## Tl2Cu2S3 (Pnma)
r²SCAN shifted to the HSE06 gap results
theoretical onset above band gap: 0.05 eV
onset of direct absorption at 10 per μm: 1.41 eV
direct absorption at 589 nm: 32 per μm
efficiency of an ideal solar cell 0.5 μm thick by direct absorption: 26.8 %

## intermetallic Ca3LaAl8 (P3m1)
r2SCAN meta-GGA results
interband ε2 (0.5 eV): 111
interband ε2 (0.75 eV): 67
interband ε2 (1 eV): 36
interband ε2 (1.25 eV): 26
interband ε2 (1.5 eV): 24
interband ε2 (2 eV): 22

## Ba2MgPd2Al (Ibam)
r²SCAN+rVV10 results
field gradient Vzz (Ba): 2.89 ×10²¹ V/m²
field gradient's asymmetry (Ba): 0.22
quadrupole coupling size (Ba): 16.5 MHz
highest NQR line (Ba): 8.30 MHz
field gradient Vzz (Mg): -0.37 ×10²¹ V/m²
field gradient's asymmetry (Mg): 0.06

## AlBaIO6 (P312)
r2SCAN meta-GGA results
volume: 14.4 Å³/atom

## CdCo4O8 (cadmium cobalt oxide) (C2/m)
r²SCAN+U results
distance to the next valence band of its spin: 0.13 eV

## La5Pb3S (lanthanum lead sulfide) (P63/mcm)
r2SCAN meta-GGA results
net moment: 0.10 μB/atom

## Rb2PtAuO4 (rubidium platinum gold oxide) (Amm2)
r2SCAN meta-GGA results
mean spins with what they induce (Pt): 1 μB

## Hf2MoSb (hafnium molybdenum antimonide) (P4/mmm)
r2SCAN meta-GGA results
electrons per atom (filled shells, Hf 5d): 3.1
band centre from the Fermi level (filled shells, Hf 5d): -2.37 eV
electrons per atom (filled shells, Mo 4d): 5.4
band centre from the Fermi level (filled shells, Mo 4d): -1.92 eV
electrons per atom (filled shells, Sb 5s): 1.4
band centre from the Fermi level (filled shells, Sb 5s): -10.66 eV

## intermetallic Ba3Ag (Cmcm)
r2SCAN meta-GGA results
field gradient Vzz (Ag): 5.97 ×10²¹ V/m²
field gradient's asymmetry (Ag): 0.73

## AgBr4Cl (P-1)
r²SCAN+rVV10 results
distance to the next valence band: 0.01 eV

## AmAt3 (R-3)
HSE06 hybrid DFT results
theoretical gap of one spin: 4.24 eV

## V3O5 (vanadium oxide) (P-1)
r²SCAN+U results
shear modulus: 92.3 GPa
Young's modulus: 242 GPa
Poisson ratio: 0.31
density: 4.69 g/cm³
hydrostatic bulk modulus: 210 GPa
universal anisotropy index: 0.24
observed: V3O5 (P2/c): density 4.73 g/cm³; V3O5 (phase not stated): bulk modulus 269 GPa (single crystal, isothermal, linear P-V fit to 5.5 GPa, static compression)

## CrVO4-type InO4P (Cmcm)
r2SCAN meta-GGA results
hole mass (along a): 2.1 m_e
hole mass (along b): 4.9 m_e
hole mass (along c): 17 m_e

## MnTa4S10 (manganese tantalum sulfide) (R3m)
r²SCAN+rVV10 results
log moment slope with log volume: 0.65
hydrostatic bulk modulus: 37.3 GPa

## KTl2MnBr6 (potassium thallium manganese bromide) (P-1)
r²SCAN+U+rVV10 results
hole mass (at 16° from the normal to the bc plane): 1.5 m_e
hole mass (at 16° from [10−1]): 2.8 m_e
hole mass (at 14° from [1−11]): 5.7 m_e

## MnPtPuO6 (manganese platinum plutonium oxide) (C2/c)
r²SCAN+U results
net moment: 0.78 μB/atom